Computed values

Hf8PtAu15Al8 (space group F-43m) | r²SCAN (remark: doubtful) | density of states within about 0.4 eV of the Fermi level 0.249 states/eV per atom
Al4Zr2C5 (space group C2/m), Br incorporated on the C sublattice (Br_C) (next to 6 Zr), 1 in 15 | GGA-PBEsol (remark: doubtful: it relaxed to a cell whose proportions differ from the given one's by over 8%) | density of states within about 0.4 eV of the Fermi level 0.192 states/eV per atom
Sr3Mg2 (space group P4/mbm), K substituting for Sr (14-fold site), 1 in 24 | r²SCAN | density of states within about 0.4 eV of the Fermi level 0.987 states/eV per atom
trinickel silicide (space group Pm-3m), Na incorporated on the Si sublattice (Na_Si), 1 in 8 | r2SCAN-L (remark: doubtful: the cells may be in different spin or electronic states, so their differences needn't come from the stated change) | density of states within about 0.4 eV of the Fermi level 0.727 states/eV per atom
Co4PtNiAl2 (space group C2/m), neutral Co-on-Al antisite (Co_Al), 32-atom cell | HSE (remark: doubtful: the cells may be in different spin or electronic states, so their differences needn't come from the stated change) | density of states within about 0.4 eV of the Fermi level 0.275 states/eV per atom | spin polarisation near the Fermi level -8.70 % | net spin moment of the cell 34.52 μB | largest spin moment on one atom 2.157 μB
TaW2Mo8 (space group C2/m) | LDA | density of states within about 0.4 eV of the Fermi level 0.563 states/eV per atom
Ta2Si (space group I4/mcm), Bi substituting for Si, 1 in 8 | LDA | density of states within about 0.4 eV of the Fermi level 0.634 states/eV per atom
BaPtBi3 (space group P1), Cs incorporated on the Ba sublattice (Cs_Ba), 1 in 6 | r²SCAN | density of states within about 0.4 eV of the Fermi level 0.479 states/eV per atom